Task: estimate the r2SCAN with a full core hole result for an O atom (neighbours Ga at 1.93 Å (which has 4 O), In at 2.11 Å (5 O), In at 2.21 Å (6 O), In at 2.24 Å (6 O)) in amorphous In-Ga oxide (In:Ga = 3:1) (defect-free, quenched sample 5, 1 eV broadening, energy scale calibrated to ZnO's measured peak) (remark: not checked against measurements; a learned potential made the glass).
Answer: O K-edge σ$_{abs}$ at peak 1 of 2 1.16 Mb and O K-edge absorption cross section at the 2nd of 2 peaks 0.94 Mb

Q: What does HSE06 on r2SCAN geometries give for an In atom (bonded to 6 O; 2.65 Å from the defect) at interstitial H (charge -1; as a hydroxyl; nearest metals Zn at 2.4 Å, In at 2.7 Å, In at 3.1 Å, Ga at 3.1 Å and Ga at 3.2 Å) in amorphous indium gallium zinc oxide with an atomic ratio of In:Ga:Zn = 4:1:1 (remark: such values missed their lab check, which had only other elements; a learned potential made the glass; it may ionize in a larger cell; metals trap two of the electrons, and in HSE06 such forms are almost never as stable as charge +1; includes a lasting rearrangement of the glass)?
A: The C_Q(¹¹⁵In) is 150 MHz.

Task: estimate the ωB97M-V//ωB97X-D3(BJ) result for the product complex of the gas-phase ligand exchange SiF2(CH3)2 + Al(CH3)3 → SiF(CH3)3 + Al(CH3)2F (singlet) (remark: not checked against measurements).
Answer: H$_{rel}$ (298 K, separated reactants as zero) -109.8 kJ/mol

Q: What does DFT (r2SCAN) give for Re substituting for Si in 4H-SiC (lowest-energy configuration for each charge state) (remark: not checked against measurements)?
A: The P$_{min}$ (q = -1, E$_{F}$ at VBM), lowest principal value of the elastic dipole tensor P$_{ij}$ (P > 0 for expansion) is 9.5 eV, the median eigenvalue of P$_{ij}$ for q = -1 and E$_{F}$ = E$_{v}$ (positive = lattice expansion) is 9.5 eV and the largest principal value of the elastic dipole tensor in charge state -1 with the Fermi level at the VBM (positive for lattice expansion) is 12.2 eV.

Q: What does DFT (PBEsol) give for a single Ru adatom at the triangular-microfacet B-type step edge of Ru(0001), Ta-substituted at every third edge site (remark: the added element's arrangement is assumed)?
A: The minimum Ru distance at the step's foot is 2.46 angstrom, the net Bader charge at the bottom of the step is -0.26 e and the unsigned Hirshfeld atomic spin moment at the foot of the step is 0.00 μB.

Task: estimate the DD-PBE0 on HSE06 geometries result for B on Al's site next to S on N's site in wurtzite AlN (space group P63mc) (charge 0, spin 1/2, about Cs symmetry, nucleus: S with 3 Al at 2.18 to 2.21 Å, part of the defect, 2.52 Å from the atom with the most spin) (remark: this charge is never the stable one).
Answer: ³³S NQCC 6.56 MHz and N↑ − N↓ in the atom's Voronoi cell 0.015 electrons

Q: What does DFT (PBEsol) give for polar orthorhombic (Pca21) Hf0.5Zr0.5O2 with Ca on 6.25% of the cation sites and compensating vacancies on 3.12% of the O sites ((001) film at -2% biaxial strain, one quasi-random Hf15Zr15Ca2O62 cell, uniform polarization reversal with the polar and spacer layers swapping roles) (remark: not checked against measurements)?
A: The switching barrier E$_{b}$ is 61.0 meV per formula unit, the energy of the polarization-reversed state with respect to the starting state, for a fixed dopant arrangement is 55.2 meV per formula unit and the P$_{sp}$ (half the switching charge along c) is 51.6 μC/cm2.

Q: What does DFT (PBEsol) give for the band of the antisymmetric deformation of CH3 bonded to N (12 modes per cell) at the reacting site after the step O-H* + Hf(NMe2)4 → O-Hf(NMe2)3* + HNMe2 on hydroxylated MgO(111), with 13.1 bridging OH per nm² (in-plane cell area of 0.9 nm²) (remark: such values missed their lab check in r2SCAN+rVV10; the product may have lower forms)?
A: The intensity-weighted ⟨ν̃_harm⟩ is 1410 cm^-1.

Q: What does transition-state theory with Eckart tunneling on ωB97M-V//ωB97X-D3(BJ) give for the reaction of TaBr$_{5}$ with CH$_{3}$CH$_{2}$OH to form Ta(CH$_{3}$CH$_{2}$O)Br$_{4}$ and HBr in the gas phase (remark: this method missed its lab check on rates; overstated, as the saddle lies below the reactants)?
A: The common logarithm of the limiting high-pressure reaction probability per collision at 100 °C is -3.4, the common logarithm of the limiting high-pressure reaction probability per collision at 200 °C is -3.9, the common logarithm of the limiting high-pressure reaction probability per collision at 300 °C is -4.1 and the common logarithm of the limiting high-pressure reaction probability per collision at 400 °C is -4.3.

Q: What does DFT (PBEsol) give for a random distribution of Ni on the Al sublattice of AlNi$_{3}$ (space group Pm$\bar{3}$m) (2.9 per 100 lattice sites, i.e. 12% of the Al sublattice, ferromagnetic initialization) (remark: any ferromagnetism of this host is weak, and may not be real)?
A: The mean absolute local magnetic moment is 0.23 μB and the largest absolute magnetic moment on any atom is 0.68 μB.

Q: What does r2SCAN-D4//ωB97X-D3(BJ) give for the gas-phase ion-pair formation e⁻ + SnH(NMe2)2 → SnH(NMe2)⁻ + NMe2⁺ (rearranged) + e⁻ (remark: not checked against measurements)?
A: The thermochemical threshold at 0 K is 6.28 eV.

Task: estimate the PBEsol on HSE06 geometries result for an As dangling bond (backed by one Al, one Ga and one In) with added F (charge -2; 0.1 Å into the In0.5Ga0.5As from the interface; nearest its centre are Al at 1.4 Å, As at 1.7 Å and F at 1.7 Å) in a stack of Al2O3 on As-terminated In0.5Ga0.5As(001) (remark: atoms' shifts narrowly missed their lab check; one small model of the interface; the alloy is an ordered stand-in; the passivant doesn't stay bonded at the defect; the defect has rebonded away from its first site).
Answer: defect-induced initial-state Al 2p core-level shift for one atom 4.1 Å from the defect center -0.56 eV, defect-induced initial-state In 3d core-level shift for one atom 4.1 Å from the defect center -0.27 eV, defect-induced initial-state As 3d core-level shift for one atom 4.2 Å from the defect center -0.30 eV, defect-induced initial-state Al 2p core-level shift for one atom 4.4 Å from the defect center -0.35 eV, defect-induced initial-state O 1s core-level shift for one atom 4.4 Å from the defect center -0.29 eV and defect-induced initial-state O 1s core-level shift for one atom 4.5 Å from the defect center -0.54 eV

Q: What does r2SCAN-D4//ωB97X-D3(BJ) give for the gas-phase reaction CoCp2 + Si(OH)3(Si(OH)3) → Co(Si(OH)3)Cp + Si(OH)3(cyclo[CHCHCHCHCH]) (second reactant: a molecular model of an oxygen vacancy, which is an Si-Si bond; surface modeled: silica) (remark: not checked against measurements; a ground state's spin is unsure)?
A: The reaction enthalpy ΔH$_{r}$ (298 K) is 150.6 kJ/mol.

Q: What does ωB97M-V/SMD//B3LYP-D4 with 12 explicit outer waters give for [Hf(C$_{2}$H$_{2}$O$_{3}$)(OH)$_{4}$]2- (solvent: water) (octahedral, singlet, ligand bound by 1 alcohol O and 1 carboxyl O; ligand, in any protonation state: glycolate)?
A: The sum of IAO charges on the outer-shell water molecules is -0.70 e.

Task: estimate the HSE06 on r2SCAN geometries result for an O atom (bonded to 2 Ga and 1 Zn; 4.00 Å from the defect) at an O vacancy holding one H (charge +1; as H on metal; the missing O was bonded to 1 Ga and 3 Zn; nearest metals Zn at 2.0 Å, Zn at 2.0 Å, Ga at 2.1 Å, Zn at 2.1 Å and Ga at 3.2 Å) in amorphous ternary oxide containing gallium and zinc in a mole ratio of 1 to 1 (remark: such values missed their lab check; a learned potential made the glass).
Answer: nuclear quadrupole coupling constant C_Q of ¹⁷O 6.24 MHz

Task: estimate the r2SCAN on HSE06 geometries result for Au substituting for Hf in ZrHfO$_{4}$ (space group Pc) (polar orthorhombic phase, Hf and Zr in alternate (001) planes, charge 0, spin 1/2, about C1 symmetry, nucleus: O with 2 Zr at 2.07 to 2.16 Å and 1 Hf at 2.12 Å, 4.45 Å from the atom with the most spin) (remark: in a test radical the isotropic part was over 25% off the all-electron value).
Answer: isotropic ¹⁷O hyperfine constant A$_{iso}$ -20.9 MHz and ¹⁷O anisotropic HFCC A$_{aniso}$ (A∥ = A$_{iso}$ + 2A_aniso) -9.03 MHz

Q: What does DFT (PBEsol) give for rutile TiO$_{2}$ with 1 Ti replaced by Lu and 1 interstitial hydrogen in a supercell of 16 formula units (most stable of the configurations considered, sp. gr. P1, a ≤ b (ideal rutile axes), single domain at 0 K, cell fixed at its stress-free shape and volume) (remark: the same calculation in r2SCAN+rVV10 missed its lab check; the rutile cell can't hold a distortion that may lower it; the cell is polar, so this may be a frozen ferroelectric's response; undoped rutile TiO2 comes out much too soft)?
A: The average static dielectric constant is 232, the static dielectric constant along a is 162, the static permittivity in the b direction is 207 and the static permittivity ε$_{c}$ is 327.

Task: estimate the r2SCAN on HSE06 geometries result for Ga on Ge's site next to Ga on Ge's site in rutile GeO2 (space group P42/mnm) (charge 0, spin 1, about Cs symmetry).
Answer: total gallium spin population -0.02 electrons, total germanium spin population -0.05 electrons and total oxygen spin population 2.07 electrons

Task: estimate the DFT (PBEsol) result for the band of the symmetric Mo-O stretch of OH bonded to three Mo (one mode per cell) at the reacting site after the step H2O → OH* + H* (H2O dissociates at a bond to H) on (2×1)-O on Mo(110), 0.5 ML, threefold hollow adsorption (in-plane cell area of 1.1 nm²) (remark: not checked against measurements; the product may have lower forms).
Answer: I$_{IR}$ per cell (E ⊥ surface) 2.1 km/mol

Task: estimate the DD-r2SCAN result for the complex formed by Si substituting for Al and C substituting for O in α-Al$_{2}$O$_{3}$ (space group R$\bar{3}$c) (lowest-energy configuration for each charge state) (remark: not checked against measurements).
Answer: (+/0) CTL above the VBM 4.25 eV, linear pressure coefficient of ε(+1/0) − E$_{VBM}$ 2 meV/GPa and pressure coefficient of the depth of the (+1/0) charge transition level below the conduction band edge 49 meV/GPa

Task: estimate the HSE06-D3(BJ)//r2SCAN+rVV10 result for the reaction PH2C(CH3)3(g) → PHC(CH3)3* + H* (dissociative adsorption) at the two atoms of one dimer (bare As and bare As) on clean GaAs(001)(2×4)-β2 (one of the top dimers, in-plane cell area 2.55 nm²) (remark: r2SCAN+rVV10 missed its lab check on barriers).
Answer: saddle-point energy relative to the separated reactants 0.24 eV and reverse activation barrier with an intermediate as starting state 0.94 eV

Task: estimate the DFT (r2SCAN) result for interstitial O near the SiO$_{2}$/Si$_{0.5}$Ge$_{0.5}$(001) interface, with Si$_{0.5}$Ge$_{0.5}$ strained to match Si (1.7 Å into the Si$_{0.5}$Ge$_{0.5}$ from interface 1, 2 Si neighbours at charge 0, 3 Si at charge -2) (remark: one site in one model; its depth differs with its charge; the same calculation in HSE06 missed its lab check).
Answer: effective U for charge state -1 -3.71 eV

Q: What does RPBE ΔSCF on r2SCAN+rVV10 geometries give for a Hf atom (bonded to 4 O, and to 3 N of the surface) of intact adsorbed Hf(OMe)4 on TiN(111) with a full NH adlayer extending the nitrogen sublattice (surface coverage 1.08 nm⁻²) (remark: its lab check passed, but had no case like this; an idealized termination; its calibration, in a metal, may not carry over; less sure for a transition metal in a compound)?
A: The Hf 4f7/2 binding energy (referenced to the Fermi level, calibrated to one measured line) is 15.66 eV.

Q: What does HISS give for a trivalent silicon defect bonded to three oxygen atoms near the SiO$_{2}$/Si(001) interface in model 4 (3.8 Å into the amorphous SiO2 from interface 1, total charge +1, reaction: Si-H + H on an anion → bare Si + H2) (remark: one path at one site in one model; the bonds that change differ from those named; the same calculation in HSE06 missed its lab check)?
A: The energy of the transition state with respect to a lone neutral dangling bond, a free H$_{2}$ molecule and a hole at the Si VBM is -0.59 eV and the final-state energy E$_{FS}$ measured from the separated neutral dangling bond, gas-phase H$_{2}$ and hole at the top of the Si valence band is -1.48 eV.

Q: What does DFT (PBEsol) give for a single C adatom on Ag(100) (remark: the same calculation in r2SCAN+rVV10 missed its lab check on barriers; the saddle lies beneath the surface)?
A: The ΔE$_{hop}$, easy direction is 0.997 eV.

Task: estimate the RPBE//rev-vdW-DF2 result for the elementary step CH$_{3}$CH$_{2}$I(ad) → CH$_{2}$CH$_{2}$I(ad) + H(ad) on acac-modified Rh(111) (ligand density 1.9 nm⁻²) (1.57 nm² cell, acac: acetylacetonate) (remark: the reactant is unbound in this method, so this means little).
Answer: activation barrier relative to the adsorbed reactant 1.21 eV

Q: What does DFT (r2SCAN) give for an O atom (bonded to 1 In, 1 Ga and 2 Zn; to 1 In and 3 Zn without the defect; 3.34 Å from the defect) at an O vacancy (charge +2; the missing O was bonded to 4 Zn; nearest metals Zn at 2.0 Å, Zn at 2.1 Å, Zn at 2.1 Å, Zn at 2.3 Å and Ga at 3.3 Å) in amorphous indium gallium zinc oxide with an atomic ratio of In:Ga:Zn = 5:1:6 (remark: not checked against measurements; a learned potential made the glass; without the cell's charged background, about 0.2 eV higher per unit of positive charge; with the core hole its sign may differ)?
A: The initial-state oxygen 1s core-electron binding energy minus its mean value in the film without defects is -0.24 eV and the O 1s binding energy shift in the initial-state approximation, relative to the same atom without the defect is 0.38 eV.

Task: estimate the ωB97X-D3(BJ) result for the GeCl$_{4}$ + H$_{2}$O$_{2}$ → GeCl$_{3}$OOH + HCl TS (protolysis, gas phase) (along the singlet reaction coordinate).
Answer: H···Cl separation in the nascent bond 1.58 angstrom and H–Cl Mayer bond order (forming bond) 0.48

Q: What does r2SCAN+rVV10 give for Mg-Mo co-doped Pbcn HfO$_{2}$ (6.25 cat.% Mg, 6.25 cat.% Mo) (relaxed lattice parameters and positions (zero stress), one Hf$_{28}$Mg$_{2}$Mo$_{2}$O$_{64}$ SQS, no configurational averaging)?
A: The unit-cell volume per cation site is 36.05 Å^3.

Task: estimate the r2SCAN+rVV10 result for Au(111) slab, initially bare, with F surface coverage of 13.7 atoms per square nanometre (surface area of 0.87 nm² per cell) (remark: a rebuilt layer, which a real surface needn't reach).
Answer: mean net atomic charge (Bader) of added F with 1 Au neighbours -0.58 e and mean F-Au bond distance for added F coordinated to 1 Au 2.027 angstrom

Q: What does HSE06 on r2SCAN geometries give for a Ga atom (neighbours O at 1.81, 1.82, 1.89 and 2.05 Å; nearest metal Zn at 2.81 Å; 2.94 Å from the defect) at an O vacancy (charge +2; the missing O was bonded to 2 Ga and 1 Zn; nearest metals Zn at 2.4 Å, Ga at 2.5 Å, Ga at 2.8 Å, Ga at 2.9 Å and Zn at 3.3 Å) in amorphous ternary oxide containing gallium and zinc in a mole ratio of 2 to 1 (remark: such values missed their lab check; a learned potential made the glass)?
A: The ⁷¹Ga quadrupole coupling constant (C_Q) is 35.3 MHz and the quadrupolar asymmetry parameter η$_{Q}$ is 0.65.

Task: estimate the r2SCAN+rVV10 result for a loss peak (mostly the O-H stretch of hydrogen-bonded OH bonded to Si; the higher in wavenumber of 2 such) in the infrared difference spectrum (after less before, reacting groups only, field normal to the surface, 20 cm-1 line width) of the step B-O-H* + HfCl4 → B-O-HfCl3* + HCl (earlier: BCl3 binds at O-H and loses Cl as HCl, then H2O replaces the grafted group's Cl with OH, releasing HCl (twice)) on hydroxylated α-cristobalite SiO$_{2}$(101) (single silanols, 4.9 OH/nm²) (in-plane cell area of 1.6 nm²) (remark: such values missed their lab check in r2SCAN+rVV10; the product may have lower forms).
Answer: harmonic frequency 3593 cm^-1